{"formula": "ordered GaTe0.25Se0.5S0.25", "sg": "P3m1", "xc": "HSE06@PBE", "computed smallest direct gap [eV]": 1.213}